With PBEsol, we obtain for the band of the Si-O stretch of O bonded to Mg and Si (the higher in wavenumber of 2 such; one mode per cell) at the reacting site before the step Mg-O-H* + HfCl4 → Mg-O-HfCl3* + HCl (earlier: MgCp2 binds at O-H and loses Cp as CpH, then H2O replaces the grafted group's Cp with OH, releasing CpH) on alpha-cristobalite SiO$_{2}$ (101) surface carrying 4.9 × 10¹⁴ single silanols/cm² (cell area 1.6 nm²) (remark: other bonds also changed, which the equation doesn't show) a ⟨d⟩ of the stretching bonds of 1.582 Å.